DFT results

crystal, symmetry, case, method, remark, result, observed
N3 Sc4, "I4/mmm, No. 139", -, r2SCAN+SOC, -, density of states within about 0.2 eV of the Fermi level 0.341 states/eV per atom, -
Co1 Si2, "I4/mcm, No. 140", external pressure of 6 GPa, HSE06, -, lowest optical phonon at the zone centre (negative if imaginary) 205.6 cm⁻¹, -
Au1 F1 Na2, "R-3m, No. 166", -, PBEsol, -, lowest optical phonon at the zone centre (negative if imaginary) 61.81 cm⁻¹, -
Co1 Nb1 Ni1 Si2, "I-4m2, No. 119", -, HSE06, doubtful, lowest optical phonon at the zone centre (negative if imaginary) 144.8 cm⁻¹, -
Ga1 Na1 S2, "P-3m1, No. 164", -, WC, -, elastic Debye temperature 375.4 K, -
Ga1 Pd4, "Cmmm, No. 65", -, TM, -, energy of formation -0.3 eV per atom, -
Ga7 P5 Sb2, "R3m, No. 160", -, r²SCAN, -, lowest optical phonon at the zone centre (negative if imaginary) 33.75 cm⁻¹; mean lattice thermal conductivity at 300 K 22.77 W/(m K); lattice thermal conductivity across the c axis at 300 K 27.01 W/(m K); lattice thermal conductivity along the c axis at 300 K 14.30 W/(m K); mean lattice thermal conductivity at 300 K with a single isotope of each element 23.54 W/(m K), -
Ge2 Mg1 S2 Se1, "Immm, No. 71", -, HSE06, -, density 4.332 g/cm³; mean distance to the nearest neighbour 2.682 Å; lattice constant a 3.846 Å; lattice constant b 5.416 Å; lattice constant c 11.51 Å; mean distance from the Ge site to its 6 nearest neighbours 2.736 Å, -
Au1 F2, "Cmce, No. 64", uniaxial strain ε = +1% along [001], LDA (VWN), -, density of states within about 0.2 eV of the Fermi level 0.483 states/eV per atom, -
Ba2 Bi1 O6 Os1, "R-3, No. 148", uniaxial strain ε = +0.75% along [1-100], MACE-MPA-0 (machine-learned potential), not the ground state, volume 16 Å³ per atom, -
Fe1 Hf1 Ni1 Si2, "I-4m2, No. 119", "-2.4% [001] uniaxial strain, lateral dimensions fixed", PET-OMat-S (machine-learned potential), -, "energy relative to the unstrained cell 7.514 meV/atom; uniaxial stress, positive in tension -7.642 GPa", -
Al4 Rh3 Ru1, "P4/mmm, No. 123", fixed RuCo3Al4 cell, HISS, -, density of states within about 0.2 eV of the Fermi level 0.117 states/eV per atom, -
Ga2 La1 Sc1, "P4/mmm, No. 123", uniaxial strain ε = -0.5% along [001], HISS, -, volume 22 Å³ per atom, -
W2RuPt, P4/mmm, -, HSE06, -, mean Fermi velocity 8.438 10⁵ m/s, -
Ba1 Cl4 Cs2, "I4/mmm, No. 139", -, r²SCAN, -, density 2.908 g/cm³; mean distance to the nearest neighbour 3.085 Å; lattice constant a 5.946 Å; lattice constant c 17.61 Å; mean distance from the Ba site to its 6 nearest neighbours 2.983 Å, Ba1 Cl4 Cs2 (I-43d): density = 3.75 g/cm³ (Eu-doped)
La3AlS, Pm-3m, on the lattice of La3ScS, HSE06, -, lowest optical phonon at the zone centre (negative if imaginary) -51.01 cm⁻¹, -